DFT results

Q: What does DFT (r2SCAN) give for MnNi2 in Pnma?
A: The ΔH_f is -0.18 eV/atom.

Task: estimate the r2SCAN+U+rVV10 result for monoclinic thallium titanium chloride Tl5Ti2Cl12 in C2, monoclinic.
Answer: ΔH_f -1.41 eV/atom

Q: What does DFT (r2SCAN) give for Mg2Pt9Bi in P4/mmm?
A: The ΔH_f is -0.45 eV/atom.

Q: What does r2SCAN+rVV10 give for monoclinic C13H8CuF3N2Se in C2/m, monoclinic?
A: The ΔH_f is -0.24 eV/atom.

Q: What does DFT (r2SCAN) give for monoclinic Li5BrO6 in C2/m, monoclinic?
A: The ΔH_f is -1.32 eV/atom.

Q: What does DFT (r2SCAN) give for trigonal CaEu(OH)2Br2 in P3m1, trigonal?
A: The ΔH_f is -2.16 eV/atom.

Task: estimate the DFT (r2SCAN) result for tetragonal scandium zinc germanide Sc2ZnGe2 in P4/mbm, tetragonal.
Answer: ΔH_f -0.71 eV/atom

Task: estimate the DFT (r2SCAN) result for orthorhombic Eu4Ge3Si in Pmm2, orthorhombic.
Answer: ΔH_f -0.77 eV/atom

Q: What does DFT (r2SCAN) give for Pt5SnGe in P4/mmm?
A: The ΔH_f is -0.42 eV/atom.

Task: estimate the r2SCAN+rVV10 result for tetragonal cesium sodium mercury selenide CsNaHgSe in P4/nmm, tetragonal.
Answer: ΔH_f -0.91 eV/atom

Task: estimate the r2SCAN+rVV10 result for tetragonal Ba-Mg-Pd-Bi compound Ba2MgPd4Bi3 in P-4m2, tetragonal.
Answer: ΔH_f -0.70 eV/atom

Q: What does DFT (r2SCAN) give for tetragonal Nb-Ru-Pt compound Nb5RuPt4 in P4/mmm, tetragonal?
A: The ΔH_f is -0.59 eV/atom.

Q: What does r2SCAN+rVV10 give for monoclinic sodium titanium tin chloride Na2TiSnCl8 in P2/m, monoclinic?
A: The ΔH_f is -1.77 eV/atom.

Q: What does r2SCAN+rVV10 give for rhombohedral CaAgSeI in R-3m, rhombohedral?
A: The ΔH_f is -1.30 eV/atom.

Task: estimate the r2SCAN+rVV10 result for monoclinic copper plutonium bromide Cu2PuBr6 in P2_1/c, monoclinic.
Answer: ΔH_f -1.06 eV/atom

Q: What does DFT (r2SCAN) give for monoclinic Ba-Rh-Sn compound BaRhSn in P2_1/c, monoclinic?
A: The ΔH_f is -0.68 eV/atom.

Task: estimate the DFT (r2SCAN) result for monoclinic sodium palladium indium oxide Na3PdIn2O6 in C2/m, monoclinic.
Answer: ΔH_f -1.57 eV/atom

Q: What does DFT (r2SCAN) give for trigonal ZnGeF6 in P-31c, trigonal?
A: The ΔH_f is -2.64 eV/atom.

Q: What does DFT (r2SCAN) give for La2PtCuZn4 in Amm2?
A: The ΔH_f is -0.54 eV/atom.

Task: estimate the DFT (r2SCAN) result for orthorhombic terbium nickel carbide Tb4Ni13C4 in Cmmm, orthorhombic.
Answer: ΔH_f -0.35 eV/atom

Task: estimate the r2SCAN+rVV10 result for triclinic C30H28S2 in P-1, triclinic.
Answer: ΔH_f 0.03 eV/atom

Task: estimate the DFT (r2SCAN) result for CaAc2IrO6 in P21/c.
Answer: ΔH_f -2.79 eV/atom

Q: What does DFT (r2SCAN) give for tetragonal Sr-Pt-Al compound SrPt2Al2 in I4/mmm, tetragonal?
A: The ΔH_f is -1.07 eV/atom.

Q: What does DFT (r2SCAN) give for monoclinic Ni-In-Sn compound NiIn3Sn in C2/m, monoclinic?
A: The ΔH_f is -0.02 eV/atom.